compound, system, method, remark, nuclear quadrupole coupling constant C_Q of ¹⁷O [MHz], quadrupole asymmetry parameter η
InGaZnO4 quenched into the amorphous state at 270 K ps⁻¹, "O atom (bonded to 1 In, 1 Ga and 1 Zn; 3.12 Å from the defect) at an O vacancy holding one H (charge +1; as H on metal; the missing O was bonded to 2 In and 2 Zn; nearest metals Zn at 2.0 Å, Zn at 2.0 Å, In at 2.1 Å, Zn at 3.2 Å and Ga at 3.3 Å)", DFT (r2SCAN), such values missed their lab check; a learned potential made the glass; includes a lasting rearrangement of the glass, 4.72, 0.27